First-principles data

Calculations on Cs$_2$RbInSb$_2$ (Ibam) with r2SCAN+rVV10 yield an electrons per atom (filled shells, In 5p) of 1.9, an electrons per atom (filled shells, Sb 5s) of 1.7, a band centre from the valence band top (filled shells, Sb 5s) of -8.04 eV, an electrons per atom (filled shells, Sb 5p) of 4.2 and a band centre from the valence band top (filled shells, Sb 5p) of -1.03 eV.